Q: What does TASK on r2SCAN geometries give for AlN (P63mc) with Sn on 6.25% of the Al sites (3.0×10²¹ cm⁻³) (periodic array of neutral dopants, at the undoped r2SCAN lattice, no spin-orbit coupling) (remark: not checked against measurements; its carriers are neither clearly free nor bound)?
A: The mean energy of the minority-spin Sn p level in the conduction band (above the valence band edge) is 6.65 eV, the bottom of the minority-spin Sn p level in the conduction band (above the valence band edge) is 6.14 eV, the top of the minority-spin Sn p level in the conduction band (above the valence band edge) is 7.39 eV, the filling of the minority-spin Sn p level in the conduction band is 0.0 % and the share on Sn of the minority-spin Sn p level in the conduction band is 31 %.